non-crystalline In–Ga–Zn oxide with [In]:[Ga]:[Zn] = 4:1:1, O atom (bonded to 3 In and 1 Ga; 2.79 Å from the defect) at an O vacancy holding one H (charge -1; as H on metal; the missing O was bonded to 1 In and 2 Ga; nearest metals Ga at 1.6 Å, In at 1.7 Å, Ga at 2.1 Å, In at 3.5 Å and In at 3.6 Å) by r2SCAN (remark: such values missed their lab check; a learned potential made the glass; it may ionize in a larger cell; metals trap two of the electrons, and in HSE06 such forms are almost never as stable as charge +1) -> ¹⁷O quadrupole coupling constant (C_Q) -1.24 MHz, electric field gradient asymmetry parameter 0.68